Simulation summary

interstitial O near the interface of Al2O3 on cation-terminated In0.5Ga0.5As(001), 0.8 Å into the In0.5Ga0.5As from interface 2, the lower cation-terminated (001) face of In0.5Ga0.5As against Al2O3, bonded to 1 As + 1 In at charge 0, bonded to 1 Ga + 2 In at charge -2 by TASK (remark: one site in one model; the same calculation in HSE06 missed its lab check) -> thermodynamic charge transition level ε(0/-2) referenced to the In0.5Ga0.5As valence band maximum 0.69 eV